DFT results

In the lab, FeF3 (R-3c) shows a density of 3.52 g/cm³ (D0_12) and a = 5.205, c = 13.321 Å (VF3 type). α-iron trifluoride was studied in DFT (PBE) (remark: not the ground state), where its crystal density equals 3.457 g cm⁻³, its avg. NN distance r$_{NN}$ equals 1.963 Å, its lattice parameter a equals 5.258 Å, its cell length c equals 13.58 Å and its mean bond length between the Fe site and its 6 nearest neighbours equals 1.963 Å.